With RPBE, we obtain for diffusion of Ru-site W via Ru vacancies in hcp ruthenium metal (path: the lowest for long-range travel) a migration barrier of 2.19 eV.
With PBEsol on r2SCAN+rVV10 geometries, we obtain for RP-phase Ca2ZrO4 (stress-free, space group Pbca, the ideal Ruddlesden-Popper cell's axes a ≤ b) (remark: not checked against measurements) a mean Ca Born charge Z* parallel to a of 2.31 e, an average Born effective charge of Ca along the b axis of 2.31 e, a site-averaged BEC of Ca along c of 2.51 e, a mean Zr Born charge Z* parallel to a of 5.69 e, an average Born effective charge of Zr along the b axis of 5.69 e and a site-averaged BEC of Zr along c of 4.88 e.
Calculations on Sr-doped ferroelectric ZrO2 (Pca21, 6.25% cation substitution, 3.12% of O sites vacant for charge compensation) with dopants filling adjacent (001) cation planes one after another (Zr30Sr2O62 cell at zero stress, coherent polarization reversal in which polar layers become spacers and vice versa) with r2SCAN+rVV10 yield an anion switching displacement relative to the cations (mean) of 0.504 Å and an anion effective charge Z_eff averaged over its displacement of -1.97 e.
Calculations on vacancy-compensated Sr-doped HfO2 (monoclinic, P21/c) with 3.12% Sr on cation sites and 1.56% vacancies on O sites (in-plane lattice fixed to the polar phase's (111) plane at +2% biaxial strain, most stable orientation of this phase, one Hf31SrO63 special quasirandom structure) with r2SCAN+rVV10 yield a calculated density of 10.295 g/cm³ and an effective frequency of the polar phonons of 334 cm-1.
Calculations on Si3Ge (P-4m2) doped with boron to 2.5×10²⁰ cm⁻³ (2.08% of the germanium sites) (ordered alloy phase, periodic dopants in the neutral charge state, undoped r2SCAN lattice vectors, spin-orbit effects omitted) with TASK on r2SCAN geometries (remark: not checked against measurements) yield a carrier group velocity at the Fermi surface divided by that of the pristine host band, corrected for the array's zone folding of 0.99, a spectral weight of the unfolded band at the Fermi surface of 99 %, a fraction of the band's weight on boron at the Fermi surface of 0.8 % and a contribution of the replaced host atom to the band at the Fermi surface before doping of 0.7 %.
With r2SCAN, we obtain for wurtzite GaN with Mg on 8.33% of the cation sites and Sn on 8.33% of the cation sites (stress-free, one quasi-random Ga40Mg4Sn4N48 cell, single domain) (remark: not checked against measurements) a piezoelectric modulus e33 of 0.91 C m⁻², a piezoelectric modulus e31 of -0.46 C m⁻², a piezoelectric modulus e15 of -0.31 C m⁻² and an e31,f of -0.70 C m⁻².
With ωB97M-V//ωB97X-D3(BJ), we obtain for the gas-phase ion-pair formation e⁻ + Hmmp → CH3OCH2C(CH3)OH⁺ + CH3⁻ + e⁻ (parent molecule: 1-methoxy-2-methyl-2-propanol) (remark: not checked against measurements) a thermodynamic threshold (T = 0 K) of 9.42 eV.
Calculations on solid Al(C5H7O3)3 (C5H7O3 has SMILES COC(=O)C=C(C)[O-]) (molecular crystal, space group P-1, 2 formula units per primitive cell) with r2SCAN+rVV10//rev-vdW-DF2 (remark: the same calculation in rev-vdW-DF2 missed its lab check on differences between like compounds; melting and decomposition are ignored; a very soft mode may overstate the entropy and pressure) yield a log10(p_vap/Pa) at 25 °C of -4.8, a log10(p_vap/Pa) at 75 °C of -1.1, a log10(p_vap/Pa) at 125 °C of 1.6, a log10(p_vap/Pa) at 175 °C of 3.7 and a sublimation temperature at 1 Torr vapor pressure of 410 K.
Calculations on the gas-phase EI fragmentation pathway WSF + e⁻ → WF + S⁺ + 2e⁻ with PBE0-D3(BJ)//ωB97X-D3(BJ) (remark: not checked against measurements) yield a thermodynamic threshold (T = 0 K) of 16.01 eV.
With PBE0-D3(BJ), we obtain for gaseous ZnMe(OAc) a R(Zn-C), central atom-ligand of 1.920 Å, a shortest Zn-O distance, centre to ligand of 2.033 Å, a longest Zn–O coordination distance at the Zn center of 2.036 Å, an IAO partial charge of the central Zn atom of 1.30 e and a QTAIM charge on the central Zn of 1.05 e.
Calculations on a Cl atom (bonded to Si of the surface) of reacted Cl2 (split into CH3Cl (with CH3 from the slab, with no bond to the surface) and Cl (on Si)) on α-cristobalite SiO2(101) slab terminated by 2.4 Me3SiO and 2.4 OH groups per nm² of surface (surface coverage 0.61 nm⁻²) with r2SCAN+rVV10 (remark: one of several forms of this termination; other products may be lower) yield a Cl–Si(surf) bond length of 2.07 Å and a height h above the top non-H atom of the adsorbate-free slab of 0.2 Å.
Calculations on HfO2 + 6.25 at.% Ti (cation basis), orthorhombic Pbca, antipolar (in-plane lattice fixed to the polar phase's (001) plane at -3% biaxial strain, most stable orientation of this phase, one Hf30Ti2O64 special quasirandom structure) with r2SCAN (remark: not checked against measurements) yield a pseudocubic lattice parameter, shortest axis of 4.861 Å, an intermediate pseudo-cubic cell parameter of 5.085 Å and a largest of the three pseudocubic cell lengths of 5.252 Å.
Calculations on an isolated Y⁰–W⁰ atom pair (collision: head-on, energy: CM frame, electronic state: lowest found) with scalar-relativistic MP2 (remark: not checked against measurements; lacks spin-orbit coupling, which matters here; less sure, as one determinant describes the pair poorly) yield a minimum interatomic separation R_min in a collision at 1 eV of 1.809 Å.
Calculations on MoCl5 adsorbed on a full inhibitor layer of pentanenitrile (bound by BuCN → C5H8N* + ½ H2; 2.7 per nm²) on bare W(110) (1.48 nm² cell, gas at 10 Pa) with transition-state theory on r2SCAN+rVV10 (remark: not checked against measurements; with estimated vibrations) yield a lg θ_eq for molecular adsorption at 400 °C, with no reactions considered of -0.1.
With rev-vdW-DF2, we obtain for SiH2(NHtBu)2 adsorbed on bare CoSi2(111), ending in a Si-Co-Si trilayer (coverage 0.91 per nm², reacted: split into SiC8H21N2 (on Co and Si) and H (on Co and Si), 1 Si-H bond opened) (remark: not checked against measurements; other products may be lower) an adsorption energy of the reacted state relative to the gas-phase molecule (negative if exothermic) of -2.41 eV.
Calculations on the reaction Mo(N(CH3)2)3(NH2)* → Mo(HN(CH3)2)(N(CH3)2)2(NH)* on Mo/N-terminated β-Mo2N(001) with optB88-vdW//rev-vdW-DF2 (remark: the same calculation in rev-vdW-DF2 missed its lab check) yield an E_TS − E_IS, with the adsorbed reactant as initial state of 1.49 eV.
Calculations on SrRh2Ge2 in I4/mmm, tetragonal (crystal structure from r2SCAN) with r2SCAN with spin–orbit coupling yield a v_F (Fermi-surface average) of 7.01 ×10⁵ m/s.
With PBEsol, we obtain for polar orthorhombic HfO2 (space group 29) with cation-site Mg at 3.12% and compensating O vacancies on 1.56% of the O sublattice (biaxially strained (+3%) (001) film, one Hf31MgO63 special quasi-random supercell, monodomain state, direction 1 the long axis and direction 3 the polar axis, with P measured from fluorite) (remark: not checked against measurements) an out-of-plane d33,f of a substrate-clamped film of -7.87 pm/V.
With RPBE//rev-vdW-DF2, we obtain for the reaction AlH2(Me-amd)* → AlH(Me-amd)* + H* on Al/Rh-terminated RhAl(110) (Me-amd: N,N'-dimethylacetamidinate) an E_TS − E_IS, with the adsorbed reactant as initial state of 0.07 eV and a transition-state energy relative to the gas-phase reactant of -2.47 eV.
Calculations on a slab model of the orthorhombic Pca21 ZrO2 (100) surface (free-standing, 6 cation layers) (unpassivated surfaces, 1×2 lateral cell, c as the polar axis) with PBEsol on r2SCAN+rVV10 geometries (remark: not checked against measurements) yield an E_surf (mean of both faces) of 1.46 J/m2, a relative energy ΔE referenced to monoclinic P21/c bulk of 442.3 meV per cation, a relative energy of the parent bulk polymorph, referenced to bulk monoclinic P21/c of 52.3 meV per cation and an absolute difference in E_vac between the top and bottom surfaces of 0.00 eV.
Calculations on the etch step HCl(g) → Cl (on 1 Al) + H (on 3 Al) (HCl breaking its H-Cl bond) on adsorbate-free Al(111) (1.10 nm² surface cell) with RPBE//r2SCAN+rVV10 (remark: not checked against measurements) yield an E_ads before reaction (negative = bound) of 0.00 eV and a reaction energy from the separated reactants to the product of -0.67 eV.
Calculations on interstitial O in Ta2N in P-31m (most stable site, O taken from H2O with release of H2) with RPBE on rescaled r2SCAN geometries (remark: not checked against measurements) yield an E_sol (no ZPE) of 1.30 eV and an impurity solution energy after r2SCAN zero-point correction of 1.09 eV.
With ωB97M-V without VV10//ωB97X-D3(BJ), we obtain for gaseous Ir(EtCp)(CO) (name: carbonyl(ethylcyclopentadienyl)iridium) (remark: not checked against measurements; a ground state's spin is unsure) a static isotropic electronic polarizability α_iso of 19.6 Å3.
Calculations on perovskite SrTiO3 with 1 Ti replaced by Hf in a supercell of 4 formula units (P1 film in (001) orientation, strained +1% along both in-plane directions, a ≤ b in the pseudocubic basis) with PBEsol (remark: the same calculation in PBEsol on the r2SCAN+rVV10 structure missed its lab check; for one orientation of the dopants) yield an electronic contribution to the permittivity along a of 5.41, a clamped-ion permittivity along the b axis of 5.40 and a c-axis electronic dielectric constant of 5.46.
Calculations on one Mg atom on free-standing monolayer h-BN with a 21.8° tilt boundary of pentagons and heptagons, with N-N bonds (at the transition state for passing through) with r2SCAN+rVV10 (remark: the highest hop lies on one face, not in the crossing) yield a z coordinate relative to the sheet's mid-plane of 2.32 Å, a net atomic charge of Mg from Bader analysis of 0.64 e, a Hirshfeld moment on Mg of 0.49 Bohr magnetons, a total magnetization of 0 Bohr magnetons, a nearest-neighbor Mg–N distance of 2.08 Å and a distortion energy of the sheet of 1.64 eV.
Calculations on the aqueous half-reaction [Pd(OH)4(H2O)2] + 2 e⁻ ⇌ [Pd(OH)4]²⁻ + 2 H2O with LC-ωPBE-D3(BJ)/SMD//B3LYP-D4 with no outer waters and a literature proton hydration energy (remark: the same calculation in ωB97M-V/SMD missed its lab check; the method's mean absolute error on like measurements is 0.44 V) yield a standard electrode potential vs SHE of 0.92 V.
With RPA@PBEsol//r2SCAN+rVV10, we obtain for HF on an isolated h-BN monolayer (no support) (molecular adsorption, coverage 0.74 nm⁻²) (remark: not checked against measurements) a ΔE_ads (negative means binding) of -0.12 eV.
Calculations on N-doped monoclinic HfO2 (P21/c) with N on 3.12% of anion sites and charge-compensating vacancies on 1.56% of O sites (Hf32O61N2 periodic cell, no epitaxial constraint, relaxed lattice) with PBEsol (remark: not checked against measurements) yield an average ion-clamped dielectric constant ε_∞ of 5.03.
Calculations on a Na interstitial in c-silicon (charge state +1, free-carrier scattering neglected, defect concentration 1 × 10²⁰ cm⁻³) with r2SCAN + T-matrix and Boltzmann transport (remark: this method missed its lab check on dopants that give free carriers) yield a mean phonon-defect scattering rate at 1 THz (force-constant perturbation only) of 0.019 ns⁻¹, a mean phonon-defect scattering rate at 1.5 THz (force-constant perturbation only) of 0.10 ns⁻¹, a mean phonon-defect scattering rate at 2 THz (force-constant perturbation only) of 0.36 ns⁻¹, a mean phonon-defect scattering rate at 3 THz (force-constant perturbation only) of 3.1 ns⁻¹, a mean phonon-defect scattering rate at 4 THz (force-constant perturbation only) of 38 ns⁻¹ and a mean phonon-defect scattering rate at 6 THz (force-constant perturbation only) of 120 ns⁻¹.
With RPBE on r2SCAN geometries, we obtain for Co migration by the vacancy mechanism in HfN in Fm-3m (on N's site, paired with a vacancy of N) (remark: the same calculation in r2SCAN missed its lab check) an E_a for diffusion at constant c_v of 2.70 eV.
With r2SCAN+rVV10, we obtain for the reaction SiCl3CH3(g) → SiCl2CH3* + Cl* (dissociative adsorption) at two neighbouring top atoms (bare Si and bare Si) on otherwise H-covered 4H-SiC(0001) (0.98 nm² surface cell) a R(Si-Si) in the transition-state geometry, new bond of 3.71 Å, a R(Cl-Si) in the transition-state geometry, new bond of 2.41 Å, a d(Si–Cl) at the TS (bond cleaved) of 2.17 Å and a lower bound on ν_imag at the transition state of 52 cm-1.
With r2SCAN+rVV10, we obtain for the defect-pyrochlore polymorph of AgTaO3 (fully optimized at 0 GPa) (remark: not checked against measurements; the defect-pyrochlore cell's phonons weren't tested) an excess energy over the perovskite form of 368.9 meV per formula unit.